## BaZr(AsO4)2 [C2/m]
GW (G0W0@r2SCAN) results
computed band gap: 7.0 eV

## Cu6Ga5Mg2 [#200]
DFT (r2SCAN) results
computed band gap: 0.0 eV